Within r2SCAN+rVV10, an O vacancy near the interface of Si4O5N2 on Si(001) (4.7 Å into the amorphous Si4O5N2 from interface 1, total charge 0, reaction: among the atoms of Si-Si + HF, a step that breaks F-H and forms Si-H and Si-F) (remark: one path at one site in one model; may include a change elsewhere in the stack; the products have a lower arrangement; not checked against measurements) is found to have an energy of the final state relative to the neutral site alone and HF in the gas of -3.93 eV.